Computed values

With HSE06, we obtain for an O vacancy near the interface of nitrided SiO2 on Si0.75Ge0.25(110) strained to Si (3.4 Å into the amorphous SiO2 from interface 1, at a site bonded to 2 Si) (remark: one site in one model; shallow levels aren't counted) a stable charge from the valence band maximum to the conduction band minimum of Si0.75Ge0.25 of 0.00 e.
With r2SCAN, we obtain for the complex formed by nitrogen replacing oxygen and germanium replacing yttrium in cubic yttrium(III) oxide [Ia-3] (charge +1, C1 symmetry, local vibrational mode: the 2nd highest of 4, mainly a stretch of Ge-N) (remark: its lab check passed, but had no case like this) a ν_harm of 657 cm^-1, a localised-mode wavenumber in the harmonic approximation for ¹⁵N rather than ¹⁴N on the defect's N site of 650 cm^-1 and a harmonic LVM frequency with one ¹⁶O located 3.03 Å from the defect N replaced by ¹⁸O of 644 cm^-1.